{"formula": "Nb4 Pd1 Pt5", "sg": "P4/mmm, No. 123", "xc": "r²SCAN", "theoretical band-gap energy [eV]": 0.00}
{"formula": "Au1 Cu3 Pd1", "sg": "C2/c, No. 15", "case": "+1.5% [010]/[100] shear strain", "xc": "SG4", "theoretical band-gap energy [eV]": 0.00}
{"formula": "NpAl3", "sg": "Pm-3m", "xc": "PBEsol+SOC", "maximum site-projected spin moment [μB]": 3.374, "maximum magnitude of the site-projected orbital moment [μB]": 2.484, "measured": "ordered moment 1.2 μB (AuCu3 type, for Np, neutron diffraction or Mössbauer)"}
{"formula": "Nb3 P4 Ta1", "sg": "P2_1/m, No. 11", "case": "pressurized to 3 GPa", "xc": "PET-OMat-S (machine-learned potential)", "volume per atom [Å^3/atom]": 16.3}